First-principles data

PBEsol on HSE06 geometries run on wurtzite gallium(III) nitride in P6₃mc, Cd_Ga-In_Ga, charge 0, spin 1/2, about Cs symmetry, nucleus: Ga with 4 N at 1.89 to 1.95 Å, 3.91 Å from the atom with the most spin, mean of 2 alike finished: quadrupole coupling eQVzz/h of ⁶⁹Ga = -9.42 MHz, net spin on the atom (in its Voronoi cell) = 0.000 electrons
r2SCAN on HSE06 geometries run on monoclinic gallia, In_Ga-Mg_Ga, charge +1, spin 1, on the Ga site with 6 O at a mean 2.00 Å and the Ga site with 6 O at a mean 2.00 Å, about C1 symmetry, nucleus: Ga with 6 O at 1.93 to 2.10 Å, 4.93 Å from the atom with the most spin finished: quadrupole coupling eQVzz/h of ⁶⁹Ga = 17.3 MHz, net spin on the atom (in its Voronoi cell) = -0.006 electrons